{"compound": "Sc₈CoCu₂", "space_group": "C2/m, #12", "method": "r2SCAN", "Fermi-level density of states [per eV per atom]": 0.53}
{"compound": "Zr₁₀AuBi₆", "space_group": "P-31m, #162", "method": "r2SCAN", "average Bader volume of Zr [Å3]": 18.0, "average Bader volume of Au [Å3]": 28.4, "average Bader volume of Bi [Å3]": 31.2}